monoclinic zirconium oxide in #14, complex formed by a Ga-for-Zr substitution and a Cl-for-O substitution, charge +1, spin 1/2, on the O site with 3 Zr at a mean 2.09 Å, about C1 symmetry, nucleus: Zr with 7 O at 2.05 to 2.30 Å, 2.05 Å from the atom with the most spin; DD-PBE0 on HSE06 geometries (remark: this charge is never the stable one; the isotropic part lacks core polarization); Zr-91 spin-dipolar hyperfine constant A<sub>dip</sub> (A∥ = A<sub>iso</sub> + 2A_dip) -0.62 MHz